ωB97X-D3(BJ) run on gaseous NbMe5, name: pentamethylniobium finished: net atomic charge of niobium in the Hirshfeld scheme = 0.83 e, lowest Hirshfeld charge on a single methyl ligand = -0.17 e, max. Hirshfeld charge on one Me ligand = -0.16 e
ωB97X-D3(BJ) run on gaseous NbO2F⁻, doublet, anion of: fluorodioxoniobium finished: net atomic charge of niobium in the Hirshfeld scheme = 0.51 e, Hirshfeld partial charge on each oxygen atom = -0.57 e, net atomic charge of fluorine in the Hirshfeld scheme = -0.38 e, unpaired spin population on niobium from Hirshfeld analysis = 0.98, integrated spin density on each O atom (Hirshfeld partitioning) = 0.01, unpaired spin population on fluorine from Hirshfeld analysis = 0.01
ωB97X-D3(BJ) run on gaseous NbF5(CO)⁺, doublet, rearranged, cation of: carbonylpentafluoroniobium finished: net atomic charge of niobium in the Hirshfeld scheme = 1.32 e, minimum Hirshfeld charge on a single F atom = -0.14 e, highest Hirshfeld charge on any F atom = -0.04 e, unpaired spin population on niobium from Hirshfeld analysis = 0.01, lowest Hirshfeld spin population among the fluorine atoms = 0.00, highest F Hirshfeld spin population = 0.21
ωB97X-D3(BJ) run on gaseous NbOCl2⁺, singlet, cation of: dichlorooxoniobium finished: net atomic charge of niobium in the Hirshfeld scheme = 1.22 e, net atomic charge of oxygen in the Hirshfeld scheme = -0.23 e, Hirshfeld partial charge on each chlorine atom = 0.01 e
ωB97X-D3(BJ) run on gaseous NbO(OH), name: hydroxooxoniobium finished: net atomic charge of niobium in the Hirshfeld scheme = 0.66 e, Hirshfeld charge on the terminal O atom bonded to the central Nb = -0.43 e, sum of Hirshfeld atomic charges over the OH ligand = -0.22 e, unpaired spin population on niobium from Hirshfeld analysis = 1.95, Hirshfeld N_α − N_β for the terminal O on the central Nb = 0.00, Hirshfeld spin density on the hydroxide ligand = 0.05
ωB97X-D3(BJ) run on gaseous NbOCl3⁺, doublet, cation of: trichlorooxoniobium finished: net atomic charge of niobium in the Hirshfeld scheme = 0.95 e, net atomic charge of oxygen in the Hirshfeld scheme = -0.09 e, minimum Hirshfeld charge on a single Cl atom = 0.03 e, highest Hirshfeld charge on any Cl atom = 0.07 e, unpaired spin population on niobium from Hirshfeld analysis = -0.01, unpaired spin population on oxygen from Hirshfeld analysis = 0.89
ωB97X-D3(BJ) run on gaseous NbO⁻, triplet, anion of: niobium monoxide finished: net atomic charge of niobium in the Hirshfeld scheme = -0.48 e, net atomic charge of oxygen in the Hirshfeld scheme = -0.52 e, unpaired spin population on niobium from Hirshfeld analysis = 2.04, unpaired spin population on oxygen from Hirshfeld analysis = -0.04
ωB97X-D3(BJ) run on gaseous NbO(NH2)⁺, doublet, cation of: amidooxoniobium finished: net atomic charge of niobium in the Hirshfeld scheme = 1.22 e, net atomic charge of oxygen in the Hirshfeld scheme = -0.27 e, Hirshfeld charge of the amido ligand = 0.05 e, unpaired spin population on niobium from Hirshfeld analysis = 1.00, unpaired spin population on oxygen from Hirshfeld analysis = -0.01, Hirshfeld spin on NH2 = 0.01